Simulation summary

Within PET-OMat-S (machine-learned potential), the Ti₄CoBi₂(101) surface [I4/mcm, tetragonal] (8.7 Å thin film) is found to have a surface formation energy of 1.4 J/m².
A Se dopant on a P site in SrMgPd₅P₂ [P4/mmm, tetragonal] (1 out of 8) was studied in r2SCAN meta-GGA, where its DOS within ~0.4 eV of E_F equals 0.336 states/eV per atom.
Within r2SCAN meta-GGA, HfTi₂Zn₃ [P4/mmm, tetragonal] is found to have a unit-cell parameter a of 3.174 Å and a cell parameter along the c axis of 9.539 Å.
LaLu₅N₆ [C2/m, monoclinic] was studied in PET-MAD-S 1.6 (machine-learned potential), where its ΔH_f equals -2.0 eV/atom.
Within r2SCAN meta-GGA, a Hg dopant on an Ag site in AgCNS [Pnnm, orthorhombic] (1 out of 8) is found to have a total spin magnetic moment of the cell of 1 μB and a maximum atom-resolved spin moment of 0.253 μB.
Within HSE06 hybrid DFT, the (010) surface of YSc5P6 [C2/m] (5.6 Å film) is found to have an ionization energy of 4.5 eV.
the InAl₂As₃(010) surface [Pmn2₁, orthorhombic] (12.4 Å thin film) was studied in HSE06 hybrid DFT, where its surface formation energy equals 0.6 J/m².
The (001) surface of Ti3SiC [Pnma] (5.9 Å film) was studied in PET-OMAD-S (machine-learned potential), where its surface formation energy equals 2.3 J/m².
Co₂Hf₃Ge₄ [C2/m, monoclinic] was studied in r2SCAN meta-GGA (remark: without LO-TO splitting), where its highest optical phonon frequency at Γ equals 311 cm⁻¹.
Neutral Sn on the Te site (site 7 of 8) in Sn₂BiSb₃Te₈ [Cm, monoclinic] (42-atom host supercell, chemical potentials taken from the elemental phases) was studied in HSE06 hybrid DFT (remark: doubtful: it includes the strain energy of another functional's geometry), where its E_form equals 1.6 eV.
Within PBE0, nadorite (PbSbO₂Cl) is found to have an incompressibility of 53 GPa.
Within MS2, Nb₃In [Pm3̄n, cubic] is found to have a DOS within ~0.4 eV of E_F of 1.287 states/eV per atom.
The (001) surface of Ba2PbF6 [Immm] (6.4 Å film) was studied in vdW-DF (remark: doubtful: it includes the strain energy of another functional's geometry), where its surface formation energy equals 0.6 J/m².
Within r2SCAN meta-GGA, a neutral Fe vacancy in Hf3Ru4Fe [P4/mmm] (32-atom cell) is found to have an average displacement of first-nearest-neighbor atoms away from the defect site of -0.005 Å and a largest displacement magnitude among host-lattice atoms of 0.090 Å.
A Mn dopant on a Cr site (site 2 of 4) in Cr₂Nb₂C₃Si [P3m1, trigonal] (x_Mn = 25%) was studied in BEEF-vdW, where its DOS within ~0.4 eV of E_F equals 0.583 states/eV per atom, its spin polarization P close to the Fermi level equals 22.96 %, its total spin magnetic moment of the cell equals 8.004 μB and its maximum atom-resolved spin moment equals 2.526 μB.
A neutral vacant Al site in NpAl₃ [Pm3̄m, cubic] (supercell of 32 atoms) was studied in DFT (PBEsol), where its average displacement of first-nearest-neighbor atoms away from the defect site equals -0.004 Å and its largest displacement magnitude among host-lattice atoms equals 0.053 Å.